When the Ga_{Mo}^{0} defect in Mo6PtGa in No. 200 (32-atom supercell, referenced to the pure elements) is calculated with DFT (r2SCAN), the formation energy is 0.75 eV.